Bi$_2$Li$_9$Sb (Immm) was studied in BLYP, where its bulk modulus equals 28 GPa.